Computed values

AsCsPb(010) slab [R3m], 6.5 Å slab; r2SCAN+rVV10; electron affinity (EA) 2.53 eV
Al₃InP₂Sb₂(112̄0) slab [R3m], 4.2 Å slab; N12-SX; electron affinity (EA) 3.32 eV
Al₂O₃ (alumina) [P2₁/c], (001) face, 10.1 Å slab; r2SCAN meta-GGA; electron affinity (EA) 4.57 eV [measured: Al2O3 (amorphous): electron affinity = 3 eV]
CuNaTe₃Zr(001) slab [Pnma], 16.3 Å slab; HSE06 hybrid DFT; electron affinity (EA) 4.21 eV